| compound | system | method | remark | result |
|---|---|---|---|---|
| Si<sub>32</sub>C<sub>16</sub>O<sub>48</sub>H<sub>32</sub> model of organosilicate glass (SiCOH) in which one bridge in four is CH<sub>2</sub> | reaction Si-O + CH3OH → Si-OCH3 + H-O of one molecule with one Si-O bond, at one 1.62 Å bond picked as typical, with the attacked Si bonded to 4 O, and the leaving O to 2 Si at an angle of 128° to the bond, at the transition state | r2SCAN+rVV10 | the glass is a bond-switching model | distance of the departing oxygen atom from the attacked silicon atom 2.14 angstrom; distance between the attacked Si and the O of the molecule 1.69 angstrom; separation between the incoming molecule's O and the transferred H 1.72 angstrom; r(leaving O···transferred H) 0.98 angstrom |
| borosilicate glass with an atomic ratio B:Si = 4:15 (modeled as Si<sub>30</sub>B<sub>8</sub>O<sub>72</sub>) | reaction Si-O + HCl → Si-Cl + H-O of one molecule with one Si-O bond, at one 1.62 Å bond picked for a low transition state, with the attacked Si bonded to 4 O, and the leaving O to 2 Si at an angle of 127° to the bond, at the transition state | r2SCAN+rVV10 | the glass is a bond-switching model | distance of the departing oxygen atom from the attacked silicon atom 1.78 angstrom; distance between the attacked Si and the Cl of the molecule 2.45 angstrom; separation between the incoming molecule's Cl and the transferred H 1.85 angstrom; r(leaving O···transferred H) 1.04 angstrom |
| amorphous SiOCN with 11% H (modelled as Si40O40N18C10H14) | reaction Si-O + H2S → Si-SH + H-O of one molecule with one Si-O bond, at one 1.66 Å bond picked as typical, with the attacked Si bonded to 2 O, 1 N and 1 C, and the leaving O to 2 Si at an angle of 120° to the bond, at the transition state | r2SCAN+rVV10 | the glass is a bond-switching model; the attacked bond doesn't fully break | distance of the departing oxygen atom from the attacked silicon atom 1.80 angstrom; distance between the attacked Si and the S of the molecule 2.68 angstrom; separation between the incoming molecule's S and the transferred H 2.01 angstrom; r(leaving O···transferred H) 1.03 angstrom |
| a-TiSi<sub>2</sub>O<sub>6</sub> | reaction Si-O + NH3 → Si-NH2 + H-O of one molecule with one Si-O bond, at one 1.66 Å bond picked for a low transition state, with the attacked Si bonded to 4 O, and the leaving O to 1 Si and 1 Ti at an angle of 142° to the bond, at the transition state | r2SCAN+rVV10 | a learned potential made the glass; other bonds change too; the highest of 2 saddles | distance of the departing oxygen atom from the attacked silicon atom 2.15 angstrom; distance between the attacked Si and the N of the molecule 1.85 angstrom; separation between the incoming molecule's N and the transferred H 1.03 angstrom; r(leaving O···transferred H) 1.99 angstrom |